tetragonal BCoPtY$_{2}$ (space group P4/mmm)
functional: r2SCAN
density of states within about 0.4 eV of the Fermi energy: 0.623 states/eV per atom
highest Γ-point phonon frequency of the simulation cell: 853.1 cm⁻¹

tetragonal As$_{4}$Cu$_{2}$SiSn (space group I$\bar{4}$2m)
functional: PBEsol
density of states within about 0.4 eV of the Fermi energy: 0.376 states/eV per atom
Hill shear modulus: 25.27 GPa
aggregate Young's modulus Y (VRH): 68.26 GPa
elastic stiffness coefficient c$_{11}$: 93.20 GPa
elastic stiffness coefficient c$_{12}$: 64.27 GPa
elastic stiffness coefficient c$_{13}$: 64.90 GPa

AlB2-type B$_{2}$Ta (space group P6/mmm)
functional: r2SCAN
density of states within about 0.4 eV of the Fermi energy: 0.320 states/eV per atom

β-YAl3 (space group R-3m)
functional: r2SCAN
density of states within about 0.4 eV of the Fermi energy: 0.319 states/eV per atom
energy relative to the P63/mmc phase: 8.88 meV/atom

rhombohedral O$_{2}$Rh (space group R$\bar{3}$m)
functional: HSE06+D3(BJ)
density of states within about 0.4 eV of the Fermi energy: 0.576 states/eV per atom

tetragonal Nb$_{2}$Se (space group P4/nmm)
functional: r²SCAN+D3(BJ)
density of states within about 0.4 eV of the Fermi energy: 0.540 states/eV per atom

monoclinic CoFe$_{2}$Ni$_{3}$Pt$_{6}$ (space group C2/m)
functional: r²SCAN+rVV10
density of states within about 0.4 eV of the Fermi energy: 0.642 states/eV per atom
spin polarisation near the Fermi level: -53.91 %
maximum site-projected spin moment: 3.462 Bohr magnetons

orthorhombic Ag$_{3}$Al$_{2}$Au$_{3}$GaY$_{3}$ (space group Imm2), +3.6% uniaxial strain along [001]
functional: r2SCAN
density of states within about 0.4 eV of the Fermi energy: 0.349 states/eV per atom
ΔE vs. the undeformed cell: 3.338 meV/atom
σ (uniaxial, tension positive): 1.350 GPa

tetragonal CuMn (space group P4/mmm), on the lattice of MnPd
functional: MS-PBEl
density of states within about 0.4 eV of the Fermi energy: 0.513 states/eV per atom
maximum site-projected spin moment: 4.055 Bohr magnetons

monoclinic MnNi$_{10}$Sn (space group C2/m)
functional: LDA
density of states within about 0.4 eV of the Fermi energy: 1.357 states/eV per atom
spin polarisation near the Fermi level: -22.00 %
maximum site-projected spin moment: 3.213 Bohr magnetons

cubic Cu$_{3}$HfS$_{4}$ (space group P$\bar{4}$3m)
functional: HSEsol
density of states within about 0.4 eV of the Fermi energy: 0.655 states/eV per atom

RuGe (space group Pnma)
functional: HSE06
density of states within about 0.4 eV of the Fermi energy: 0.493 states/eV per atom
highest Γ-point phonon frequency of the simulation cell: 287.0 cm⁻¹

tetragonal PtV (space group P4/nmm)
functional: LDA
density of states within about 0.4 eV of the Fermi energy: 0.927 states/eV per atom

orthorhombic CuS$_{3}$Si (space group Pmma)
functional: HSE06+D3(BJ)
density of states within about 0.4 eV of the Fermi energy: 0.226 states/eV per atom
Hill shear modulus: 17.92 GPa
aggregate Young's modulus Y (VRH): 46.61 GPa
highest Γ-point phonon frequency of the simulation cell: 569.4 cm⁻¹
Hill-averaged Poisson ratio: 0.301

monoclinic Au$_{4}$PbSb$_{4}$Sn (space group C2/m)
functional: HSE06
density of states within about 0.4 eV of the Fermi energy: 0.401 states/eV per atom
excess enthalpy over a mechanical mixture of R$\bar{3}$m Au$_{2}$SnSb$_{2}$ and R$\bar{3}$m Au$_{2}$PbSb$_{2}$: 1.168 meV/atom

trigonal Mo$_{2}$S$_{5}$Se$_{3}$Ti$_{2}$ (space group P3m1)
functional: BEEF-vdW
density of states within about 0.4 eV of the Fermi energy: 0.283 states/eV per atom

Zr2C (space group C2/m)
functional: LDA
density of states within about 0.4 eV of the Fermi energy: 0.599 states/eV per atom

tetragonal Sc$_{3}$Ti$_{3}$W$_{2}$Zn$_{4}$ (space group I4/mmm)
functional: HSE06
density of states within about 0.4 eV of the Fermi energy: 0.649 states/eV per atom
spin polarisation near the Fermi level: 6.92 %
maximum site-projected spin moment: 1.468 Bohr magnetons

hexagonal Hf$_{2}$In (space group P6$_{3}$/mmc)
functional: r2SCAN
density of states within about 0.4 eV of the Fermi energy: 0.898 states/eV per atom
highest Γ-point phonon frequency of the simulation cell: 177.1 cm⁻¹

Pd5Pb7 (space group I4mm)
functional: r²SCAN+rVV10
density of states within about 0.4 eV of the Fermi energy: 0.433 states/eV per atom

L10 PtPd (space group P4/mmm), on the lattice of MnPd
functional: r2SCAN
density of states within about 0.4 eV of the Fermi energy: 1.136 states/eV per atom
highest Γ-point phonon frequency of the simulation cell: 194.1 cm⁻¹

tetragonal Ag$_{5}$CuPt$_{2}$ (space group I4/mmm)
functional: HSE06
density of states within about 0.4 eV of the Fermi energy: 0.223 states/eV per atom
highest Γ-point phonon frequency of the simulation cell: 194.6 cm⁻¹
excess enthalpy over a mechanical mixture of Pm$\bar{3}$m PtCu$_{3}$ and Pm$\bar{3}$m PtAg$_{3}$: 36.02 meV/atom

Ba2CuAgGe6 (space group Amm2)
functional: vdW-DF-cx
density of states within about 0.4 eV of the Fermi energy: 0.273 states/eV per atom

TaNb3Ru6 (space group Amm2)
functional: PBEsol
density of states within about 0.4 eV of the Fermi energy: 0.737 states/eV per atom
Hill shear modulus: 70.86 GPa
aggregate Young's modulus Y (VRH): 194.2 GPa
highest Γ-point phonon frequency of the simulation cell: 250.5 cm⁻¹
excess enthalpy over a mechanical mixture of I4/mmm Ta$_{2}$Ru$_{3}$ and I4/mmm Nb$_{2}$Ru$_{3}$: -0.040 meV/atom
Hill-averaged Poisson ratio: 0.370